Simulation summary

* magnesium aluminate spinel, (110) plane strained biaxially by -0.5%: TASK calculated direct gap Eg,dir 7.968 eV